{"compound": "InAlO₃", "space_group": "No. 140", "system": "in the LaAlO₃ lattice", "method": "DFT-PBEsol", "average distance from each atom to its closest neighbor [Å]": 2.008, "mean distance between the indium site and the 12 closest atoms [Å]": 2.692}